Simulation summary

compound & space group & system & functional & remark & result \\
\hline
Sc4Sn3Ge & Pmm2 & -2% uniaxial strain along [001] & r2SCAN & - & computed band gap 0.0 eV \\
TaCo$_4$Si$_5$ & P4/mmm & - & r2SCAN & - & density 8.184 g/cm³; mean distance to the nearest neighbour 2.406 Å; lattice constant a 2.822 Å; lattice constant c 14.20 Å; mean distance from the Si site to its first shell of neighbours 2.382 Å \\
Cu₂Co₃Ho & P6/mmm & - & MACE-MPA-0 (machine-learned potential) & - & volume 14 Å³/atom \\
PdSe$_2$Br$_6$ & P$\bar{1}$ & - & LDA & doubtful: it includes the strain energy of another functional's geometry & formation energy -0.5 eV/atom \\
Ti$_5$TaCo$_6$ & Cmmm & - & EAM (force field) & - & shear modulus (Hill average) 27.93 GPa; Young's modulus (Hill average) 78.41 GPa; Poisson's ratio (Hill average) 0.404; longitudinal speed of sound in a polycrystal 4.782 km/s; transverse speed of sound in a polycrystal 1.921 km/s; elastic Debye temperature 267.8 K \\
cubic Laves phase PuRh$_2$ & - & - & r2SCAN & doubtful & lowest optical phonon at the zone centre (negative if imaginary) 64.36 cm⁻¹ \\
Hf5TiRh4 & P4/mmm & - & PET-OMat-S (machine-learned potential) & - & shear modulus (Hill average) 29.95 GPa; Young's modulus (Hill average) 84.41 GPa; elastic constant C11 182.4 GPa; elastic constant C12 174.3 GPa; elastic constant C13 118.8 GPa; elastic constant C33 206.6 GPa \\
MnCu$_5$Al & P4/mmm & - & HSE12 & not the ground state & computed band gap 0.0 eV \\
Sc$_4$Rh$_8$Zn$_2$CdGa & I4/mmm & - & PET-OMat-S (machine-learned potential) & - & volume 16 Å³/atom \\
TaTi$_5$Pt$_2$ & P$\bar{4}$m2 & - & PET-OMat-S (machine-learned potential) & without LO-TO splitting & highest zone-center phonon 331 cm-1 \\
Rb$_5$CuAs$_2$ & R$\bar{3}$m & at the lattice parameters of Cs$_5$CuAs$_2$ & r2SCAN & - & computed band gap 0.5 eV \\
Ge$_2$C$_3$ & C2/m & - & r2SCAN & - & onset of strong absorption (10 per μm) 2.538 eV; reflectance at 589 nm 32.72 %; refractive index at 589 nm 3.666; extinction coefficient at 589 nm 0.151; refractive index at 193 nm 2.833; extinction coefficient at 193 nm 2.550 \\
Y$_2$Pt & Pnma & ε$_{biax}$ = -2% in the (100) plane & PBEsol & - & volume 24 Å³/atom \\
Nb$_3$MoCo$_2$Cu$_2$ & P4mm & - & r2SCAN & - & density 9.017 g/cm³; mean distance to the nearest neighbour 2.560 Å; lattice constant a 4.405 Å; lattice constant c 5.880 Å; mean distance from the Nb site to its 14 nearest neighbours 2.874 Å \\
Mn$_6$FeGaO$_2$ & Fm$\bar{3}$m & at the lattice parameters of Mn$_6$FeGaN$_2$ & PBEsol+DMFT & - & largest lasting moment of a d shell in the paramagnet 1.658 μB; largest instantaneous moment of a d shell 2.377 μB; mass enhancement of the quasiparticles 2.753 \\
Sn3GeSi2 & C2221 & - & r2SCAN & doubtful & electron effective mass 0.03 m_e \\